Simulation summary

compound & space group & case & method & remark & result \\
\hline
amorphous In-Ga oxide (In:Ga = 1:5) & - & Ga atom (bonded to 4 O; 3.21 Å from the defect) at an O vacancy with one H 4.1 Å away (charge +1; as H on metal; the missing O was bonded to 3 Ga; the metals nearest to the vacant site are Ga at 2.2 Å, Ga at 2.6 Å, Ga at 2.9 Å, Ga at 3.1 Å and Ga at 3.1 Å) & LAK on r2SCAN geometries & such values missed their lab check; a learned potential made the glass & C_Q(⁷¹Ga) 15.3 MHz \\
fluorinated monoclinic HfO2(-111), with 18.3 F per nm² & - & surface Hf atom (bonded to 4 O and 4 F; 2.4 Å below the adsorbate-free surface's top heavy atom; one of 3 alike) beside intact adsorbed Ta(NMe2)5, coverage 0.76 per nm² & HSE06 ΔSCF on r2SCAN+rVV10 geometries & its lab check passed, but had no case like this; the surface is metastable, as it has a lower form; its calibration, in a metal, may not carry over; a bond of the surface opens; less sure, as electrons probably drifted into a level that the hole pulls down; less sure for a transition metal in a compound & binding energy E$_{b}$ of the hafnium 4f7/2 level with respect to the vacuum level of the surface without adsorbates (calibrated to one measured line) 24.69 eV \\
amorphous In-Ga-Zn oxide (In:Ga:Zn = 2:3:1) & - & O atom (bonded to 3 In; to 3 In and 1 Zn without the defect; 3.38 Å from the defect) at an O vacancy with one H 2.9 Å away (charge -1; as H on metal; the missing O was bonded to 2 In and 2 Ga; the metals nearest to the vacant site are Zn at 0.9 Å, In at 2.2 Å, In at 2.4 Å, Ga at 2.6 Å and Zn at 3.4 Å) & r2SCAN & not checked against measurements; a learned potential made the glass; metals trap two of the electrons, and in HSE06 such forms are almost never as stable as charge +1; without the cell's charged background, about 0.2 eV higher per unit of positive charge; with the core hole its sign may differ & initial-state O 1s core-level binding energy shift relative to the O average in the defect-free film -0.19 eV; initial-state contribution to the O 1s binding energy shift, referenced to the same atom with no defect present -0.68 eV \\
bare Co(0001) & - & F atom (bonded to W, and to Co of the surface; F-W 1.99 Å, F-surface Co 2.09 Å; one of 2 alike) of intact adsorbed WF6, coverage 1.19 per nm² & r2SCAN+rVV10 & partly dissociated, with a bond stretched by over 18% & vertical offset Δz from the highest non-H atom of the pre-adsorption surface 2.1 Å \\
MgZnO$_{2}$:Al (space group Pmc2₁) with Al substituting 12.5% of Mg, [Al_Mg] = 2.6×10²¹ cm⁻³ & - & atomically ordered alloy, neutral dopants on a regular lattice, r2SCAN cell of the dopant-free crystal, SOC off & TASK on r2SCAN geometries & the same calculation in HSE06 missed its lab check & calculated shift in bandgap energy from the undoped to the doped crystal (host-like band edges) -0.200 eV \\
Cu & No. 225 & cleavage along a (111) plane doped with Ru at Cu sites, 9.04 Ru atoms/nm² (1 per 2 primitive surface cells), charge-neutral supercell, cleaved between atomic layers 2.06 Å apart & r2SCAN & not checked against measurements & Griffith work of fracture after relaxation (both fracture surfaces together) 3.47 J/m2 \\
iridium oxide (IrO$_{2}$) & No. 136 & Zn solute, chemical-potential range limited by precipitation of the pure elements or by vacancies forming spontaneously, without other compounds as competing phases & PBEsol on r2SCAN geometries & the same calculation in r2SCAN missed its lab check; this route is in doubt & activation energy for Ir-vacancy-mediated diffusion at equilibrium under Ir-rich conditions, referenced to the most stable site 7.11 eV; activation energy for Ir-vacancy-mediated diffusion at equilibrium under O-rich conditions, referenced to the most stable site 4.46 eV \\
silicon dangling bond bonded to three N with As substituted for the silicon atom, near the interface of Si$_{3}$N$_{4}$ on the polar faces of GaN & - & depth 1.0 Å in a-Si$_{3}$N$_{4}$ from interface 2 with the N face (000$\bar{1}$) of GaN & HSE06 & one site in one model; this method missed its lab check & isotropic part of the 75As hyperfine tensor at the atom with the largest spin, charge state -1 -12.2 MHz \\
amorphous SiO$_{2}$ with a surface OH density of 4.1 nm⁻² & - & band of the rock of CH2 bonded to C and N (mixed with the rock of CH3 bonded to C; one mode per cell) at the reacting site after the step (O)2Hf(NEtMe)2* + H2O → (O)2Hf(NEtMe)(OH)* + HNEtMe (earlier: Hf(NEtMe)4 binds at O-H and loses NEtMe as HNEtMe, then the grafted group loses NEtMe as HNEtMe to another O-H), 1.5 nm² supercell & PBEsol & not checked against measurements; one small patch, and a learned potential made the glass; the product may have lower forms & out-of-plane IR intensity per cell 0.1 km/mol \\
monoclinic ZrO$_{2}$ & No. 14 & Y$_\text{Zr}$–Ti$_\text{Zr}$ complex, charge 0, spin 1/2, about C1 symmetry, nucleus: Ti with 6 O at 1.85 to 2.14 Å, part of the defect, 2.85 Å from the atom with the most spin & PBEsol on HSE06 geometries & a lower, rearranged state exists & site spin magnetisation (Voronoi-cell integration) -0.014 electrons \\
an O vacancy near the interface of amorphous Al2O3 on monolayer WSe2 & - & 1.7 Å into the amorphous Al2O3 from interface 1 & TASK & one site in one model; a lower structure may be missing; the same calculation in HSE06 missed its lab check & E(+2/0) − E$_{v}$, 1L-WSe$_{2}$ 0.26 eV \\
4H-SiC & - & P$_\text{C}$–N$_\text{C}$ complex, most favourable atomic arrangement for each defect charge & HSE06 & the pair may not be bound; its two charges lie on unlike sites or axes; not checked against measurements & (+2/+1) double donor level above the valence band 2.62 eV; pressure coefficient of the (+2/+1) transition level relative to the valence band maximum 4 meV/GPa; pressure coefficient of the (+2/+1) transition level relative to the conduction band, as depth below the CBM -1 meV/GPa \\
vanadium aluminum carbide (V$_{2}$AlC) & No. 194 & mode I cleavage on (0001), MAX phase, fracture between planes separated by 2.15 Å, exposing V on one face and Al on the other & PBEsol on rescaled r2SCAN geometries & not checked against measurements; may be of another magnetic state & relaxed work of separation W$_{sep}$ in the 1×1 surface cell (both surfaces combined) 5.04 J/m2; unrelaxed work of separation (both surfaces combined) 5.13 J/m2; rigid-block cohesive strength estimated at the separation of maximum traction in r2SCAN 30.8 GPa \\
β-Si3N4(0001) with 6.0 NH2 and 6.0 NH per nm² & - & reaction N-H* + SiMe2(OMe)2 → N-SiMe2(OMe)* + MeOH (first ligand exchange), 1.50 nm² cell & r2SCAN+rVV10 & - & ZPE correction to the activation energy relative to the adsorbed state -0.07 eV; zero-point energy correction to the transition-state energy relative to the separated reactants -0.05 eV; ΔZPE of adsorption prior to reaction 0.02 eV; ZPE(separated products) − ZPE(separated reactants) -0.02 eV \\
amorphous 2:1:3 indium-gallium-zinc oxide & - & O atom (neighbours Ga at 1.84 Å (which has 4 O), Zn at 2.03 Å (4 O), In at 2.17 Å (6 O), In at 2.20 Å (6 O)), melt-quench model no. 3, without defects, 1 eV smearing, energy calibration from the experimental ZnO peak position & LAK with a full core hole on r2SCAN geometries & not checked against measurements; a learned potential made the glass & maximum cross-section σ$_{max}$ of the 1st of 4 O K-edge absorption peaks 1.03 Mb; O K-edge absorption cross section at the 2nd of 4 peaks 0.97 Mb; absolute height of the 3rd of 4 oxygen K-edge absorption peaks 0.70 Mb; peak absorption cross section σ$_{peak}$ at the oxygen K edge (4th peak out of 4) 0.38 Mb \\
amorphous In-Ga-Zn oxide (In:Ga:Zn = 2:1:1) & - & O atom (bonded to 2 In and 1 Ga; 2.65 Å from the defect) at interstitial H (charge +1; as a hydroxyl; nearest metals Zn at 2.6 Å, In at 2.7 Å, In at 3.0 Å, In at 3.0 Å and In at 3.0 Å) & r2SCAN & such values missed their lab check; a learned potential made the glass; includes a lasting rearrangement of the glass & electric quadrupole coupling constant C_Q of the O-17 nucleus 3.81 MHz; asymmetry parameter of the nuclear quadrupole interaction 0.40 \\